First-principles data

## Ag2HgGeTe2S2 [C2]
MACE-MPA-0 (machine-learned potential) results
volume: 28.3 Å^3/atom